- Y₄NiPd₃Si₂ in Cm: MS-B86bl (remark: doubtful: it includes the strain energy of another functional's geometry) energy of mixing from Y2Ni2Si and Y2Pd2Si in the Immm structure 2.764 meV/atom